HfTeS2 (space group P2_1/m) was studied in PET-OMat-S (machine-learned potential) (remark: doubtful: it includes the strain energy of another functional's geometry), where its ΔE_f equals -1.03 eV atom⁻¹. Within PBE, cubic spinel zinc indium sulfide is found to have a ΔE_f of -0.61 eV atom⁻¹. Within LDA, ordered PbS0.6Te0.4 (space group R-3m) (remark: doubtful: it includes the strain energy of another functional's geometry) is found to have a ΔE_f of -0.49 eV atom⁻¹. cubic boron arsenide (space group F-43m) was studied in PET-MAD-S 1.6 (machine-learned potential), where its ΔE_f equals -0.10 eV atom⁻¹.